rev-vdW-DF2 predicts that the CH3CH2NHCH3 adsorbate on Ni(111) has a nearest-neighbour N_ads–Ni_surf distance of 2.06 angstrom, a d(C–C) in the adsorbate of 1.52 angstrom and a d_max(C-N) within the adsorbate of 1.49 angstrom.